formula, symmetry, case, theory, remark, result
Ba3Al2Ge2 (100) surface, Immm, 10.8 Å slab, BEEF-vdW, doubtful: it includes the strain energy of another functional's geometry, specific surface energy 0.76 J/m2
Bi3SbSeTe5, Pm, -, rev-vdW-DF2, -, volume 33.4 A^3/atom
YScGe2, Pmc21, -, DFT (PBEsol), without LO-TO splitting, maximum zone-center phonon frequency (no LO-TO splitting) 231 1/cm
BaBi2O4, R-3m, "sheet, 1 layer", HISS, -, electron band mass 1.62 m₀
SrCO3, Ama2, "B substituting for C, 1 in 6", r2SCAN meta-GGA, -, theoretical width of the largest electronic gap close to E_F 4.726 eV; theoretical energy separation between the highest filled and lowest empty states 0.507 eV
Mg4Cu5Zn (110) surface, P4/mmm, 6.5 Å slab, r2SCAN meta-GGA, -, work function 4.09 eV
GeTe, P3m1, "atomically thin sheet, N = 3 layers", optB86b-vdW, doubtful, ionisation energy 4.89 eV
V9Mo2 (110) surface, C2/m, 11.9 Å slab, HISS, -, "near-Fermi-level density of states (DOS, window half-width ≈ 0.2 eV) 0.848 states/eV per atom"
Ba6IrO2, C2/m, "calcium substituting for barium (next to 3 O), site fraction 1/18", MGGAC, -, "near-Fermi-level density of states (DOS, window half-width ≈ 0.4 eV) 0.663 states/eV per atom"
MnFe2Ni3, Amm2, "(010) surface, 6.9 Å film", DFT-LDA, -, total magnetic moment per atom 1.66 Bohr magnetons per atom
V5S8, C2/m, "tellurium substituting for sulfur (site 2 of 3), site fraction 1/16", LC-ωPBE, -, theoretical width of the largest electronic gap close to E_F 4.995 eV; theoretical energy separation between the highest filled and lowest empty states 4.995 eV; total magnetic moment per cell 18 μB; maximum site-projected spin moment 1.926 μB
Mg2RuH4, Cmcm, "rhodium substituting for ruthenium, site fraction 1/8", r2SCAN meta-GGA, -, substitution energy E_sub 0.53 eV
BaAg2SiSTe3, Cm, "boron substituting for silicon, site fraction 1/4", HSE06 hybrid DFT, -, substitution energy E_sub 1.66 eV
CdClI, P21/m, "atomically thin sheet, N = 3 layers", HSE06+D3, -, cleavage energy 0.12 J/m2
Pb8S5Se3, Pm, "neutral lead-on-sulfur antisite defect (site 1 of 5), 32-site supercell", DD-r2SCANH, "doubtful: the moment doesn't fit the electron count, so bands are partly filled on this k-mesh", theoretical energy separation between the highest filled and lowest empty states 0.000 eV; total magnetic moment per cell 1.75 μB; maximum site-projected spin moment 0.448 μB
Cs2SrSn2Se4, C2/m, -, r2SCAN+D3(BJ)-ATM, -, formation energy from the elements -1.27 eV per atom
Cs3AuO, P63/mmc, "(10-10) surface, 20.1 Å film", DFT (PBEsol), -, EA 1.63 eV
Ti2W5C3N4, P3m1, "oxygen substituting for nitrogen (site 3 of 4), doped with 8.33% oxygen", v2-sregTM, -, "near-Fermi-level density of states (DOS, window half-width ≈ 0.4 eV) 0.365 states/eV per atom"
PdCu, R-3m, "neutral C interstitial, 32-atom cell, Pd-rich", r2SCAN meta-GGA, doubtful, ΔE_f 1.69 eV
Ba2CaAu3Sn4, P-4m2, "neutral interstitial oxygen, 30-site supercell", HSEsol, -, "near-Fermi-level density of states (DOS, window half-width ≈ 0.4 eV) 0.373 states/eV per atom"
TiNi2Cu, P4/mmm, -, DFT (PBEsol), -, volume 11.9 A^3/atom
TaNb2Ru5, Pbam, "tungsten substituting for tantalum, site fraction 1/4", HSEsol, -, "near-Fermi-level density of states (DOS, window half-width ≈ 0.4 eV) 0.326 states/eV per atom"
delta-Cr, -, "substitutional zirconium impurity (12-fold site), site fraction 1/32", N12, doubtful: it includes the strain energy of another functional's geometry, substitution energy E_sub 2.07 eV
Cs3RbK2Sb2, P3m1, "barium substituting for potassium (site 1 of 2), site fraction 1/8", DD-r2SCANH, doubtful, theoretical width of the largest electronic gap close to E_F 0.422 eV; theoretical energy separation between the highest filled and lowest empty states 0.422 eV; total magnetic moment per cell 1 μB
Y3RhNi, P21/m, "(010) surface, 5.9 Å film", r2SCAN meta-GGA, -, "near-Fermi-level density of states (DOS, window half-width ≈ 0.2 eV) 0.680 states/eV per atom"
AuCu5, Cmmm, "neutral Au vacancy, 36-atom cell", HSEsol, -, "near-Fermi-level density of states (DOS, window half-width ≈ 0.4 eV) 0.230 states/eV per atom"
VPd9Sn2, P4/mmm, "indium substituting for tin, site fraction 1/4", AM05, -, "near-Fermi-level density of states (DOS, window half-width ≈ 0.4 eV) 0.596 states/eV per atom; spin polarization near the Fermi level 33.59 %; maximum site-projected spin moment 0.829 μB"
SrPt5Sb, P-1, "neutral vacant strontium site (18-fold site), 42-atom simulation cell, with respect to the elemental phases", r2SCAN meta-GGA, -, ΔE_f 4.35 eV
C15 TiCr2, -, "yttrium substituting for titanium, site fraction 1/8", DFT-LDA, doubtful: it includes the strain energy of another functional's geometry, substitution energy E_sub 2.17 eV
Ca2LaIr (010) surface, Pnma, 9.6 Å slab, HSE06 hybrid DFT, doubtful: it includes the strain energy of another functional's geometry, specific surface energy 0.53 J/m2
Sc3AlN4 (010) surface, Pmmn, 11.1 Å slab, HSE03, -, theoretical minimum direct band gap 1.293 eV
SrAg2Te2 (10-11) surface, P-3m1, 10.6 Å slab, HSE06 hybrid DFT, -, ionisation energy 4.79 eV